[hybrid DFT (HSE06)] CaZnOSe (P6₃mc, hexagonal): calculated band gap = 3.2 eV
[DFT (PBEsol)] TaNb₂W₃ (P4/mmm, tetragonal): phonon-limited in-plane resistivity ρ_ab at 300 K = 4.331 μΩ-cm, phonon-induced electrical resistivity in the c direction at 300 K = 5.160 μΩ-cm, e-ph coupling constant = 0.253, electron mean free path at 300 K = 16.37 nm
[N12] Ga6BAs7 (R3m): volume per atom = 21 A^3/atom
[DFT (r2SCAN)] strontium orthogermanate (Sr₂GeO₄) (Ama2, orthorhombic): volume per atom = 16 A^3/atom
[DFT (r2SCAN)] SrMg₃Ge₂ (Pn3̄m, cubic): K_0 = 43 GPa
[DFT (PBEsol)] WC-type niobium mononitride, +3.6% shear strain between [11-20] and [0001] (remark: without LO-TO splitting): ω_max(Γ) = 580 cm^-1
[MACE-MPA-0+D3(BJ) (machine-learned potential)] Li₁₀N₃Br (P6̄m2, hexagonal): volume per atom = 12 A^3/atom
[r2SCAN+rVV10] RaPbSeO₆ (P312, trigonal), on the lattice of RaPbTeO6: calculated band gap = 1.4 eV
[DFT (PBEsol)] Sn₆SSe₄Te (P3m1, trigonal): volume per atom = 27 A^3/atom
[DFT (LDA)] Mo₄Al₃Pt (Cmm2, orthorhombic): mean density of states in a window of roughly ±0.2 eV centred on E_F = 0.680 states/eV per atom
[PET-MAD-S 1.6 (machine-learned potential)] Zr₄HfRu (P4/mmm, tetragonal): enthalpy of formation = -0.2 eV/atom
[DFT (r2SCAN)] IrAgCu2 (P2/m): mean density of states in a window of roughly ±0.2 eV centred on E_F = 0.694 states/eV per atom, average band velocity magnitude at E_F = 3.905 10⁵ m/s, directionally averaged bare plasma frequency = 5.782 eV, bulk resistivity × MFP, directional mean = 8.823 10⁻¹⁶ Ω m²
[hybrid DFT (HSE06)] LiCo₂IO₆ (R3, rhombohedral): calculated band gap = 2.2 eV
[DFT (r2SCAN)] TaV₅ (Cmmm, orthorhombic), on the lattice of TaW5: mean density of states in a window of roughly ±0.2 eV centred on E_F = 1.912 states/eV per atom, directionally averaged bare plasma frequency = 5.623 eV, bulk resistivity × MFP, directional mean = 5.255 10⁻¹⁶ Ω m²
[HSEsol] YCo₃B₂ (P6/mmm, hexagonal), at 5 GPa (remark: without LO-TO splitting): ω_max(Γ) = 638 cm^-1
[DFT (PBEsol)] LaYSc2Sb2 (Imma): enthalpy of formation = -0.9 eV/atom
[hybrid DFT (HSE06)] AgCu₂SbTe₄ (I4̄2m, tetragonal), +1.5% biaxial strain in the (110) plane: strain energy per atom = 3.488 meV atom⁻¹, direction-averaged in-plane stress σ_ip (positive for tension) = 1.232 GPa
[r2SCAN+D3(BJ)-ATM] MgLa₂HfO₆ (C2/m, monoclinic): volume per atom = 13 A^3/atom
[hybrid DFT (HSE06)] SrCuAsF (P4/nmm), +3.38% shear strain between [100] and [001]: mean density of states in a window of roughly ±0.2 eV centred on E_F = 0.298 states/eV per atom, strain energy per atom = 2.569 meV atom⁻¹, shear stress = 1.332 GPa
[LDA+SOC] ordered Sc₀.₅In₀.₂₅Al₀.₂₅N (P3m1, trigonal): θ_D from the mean sound velocity = 485.8 K
[MS2] YPt₂Ga₃ (P6/mmm, hexagonal): calculated band gap = 0.0 eV
[DFT (r2SCAN)] ordered AlP₀.₄As₀.₄Sb₀.₂ (R3m, rhombohedral): electron band mass = 0.33 m0
[PET-MAD-S 1.6 (machine-learned potential)] RhSn2 (Fm-3m), +2% biaxial strain in the (001) plane: strain energy per atom = 7.373 meV atom⁻¹, direction-averaged in-plane stress σ_ip (positive for tension) = 2.778 GPa
[MACE-MPA-0 (machine-learned potential)] Pb₆CdSTe₆ (R3m, rhombohedral): volume per atom = 33 A^3/atom